indium gallium telluride InGa$_{3}$Te$_{4}$ [P3m1, trigonal] by PBE+D3(BJ) (remark: doubtful: the gap is so narrow that the bands may be crossed or inverted) => calculated band gap 0.04 eV
KTiS2 [R-3m], +3% biaxial strain in the (11-20) plane, other dimensions held by PBE => density of states within about 0.2 eV of the Fermi level 0.435 states/eV per atom, mean Fermi velocity 1.678 10⁵ m/s, spin polarisation near the Fermi level 80.25 %, largest spin moment on one atom 0.812 μB, energy relative to the unstrained cell 13.84 meV/atom, mean in-plane stress, positive in tension 3.443 GPa
C$_{2}$GeSi [P3m1, trigonal], ε$_{biax}$ = -1% in the (0001) plane by LDA => energy relative to the unstrained cell 3.868 meV/atom, mean in-plane stress, positive in tension -5.771 GPa
SnGeO4 [Cmmm], +2% biaxial strain in the (001) plane by PBE => lattice constant a 6.658 Å, lattice constant b 6.778 Å, lattice constant c 3.048 Å, density 6.165 g/cm³, mean distance to the nearest neighbour 1.972 Å, shortest distance from O to its first shell of neighbours 1.955 Å